* InGaZnO₄ glass, reaction In-O + HBr → In-Br + H-O of one molecule with one In-O bond, at one 2.07 Å bond picked for a low product, with the attacked In bonded to 6 O, and the leaving O to 1 Ga and 2 In at angles of 98° and 159° to the bond, in the product: r²SCAN+rVV10 (remark: a learned potential made the glass; other bonds change too; the molecule falls apart with no barrier) leaving-group distance d(In–O_lg) at the attacked In 3.31 Å, In–Br distance (attacked atom to the molecule's Br) 2.64 Å, Br–H distance (Br from the molecule, H the transferred atom) 2.98 Å, distance between the leaving-group oxygen and the transferring hydrogen 0.99 Å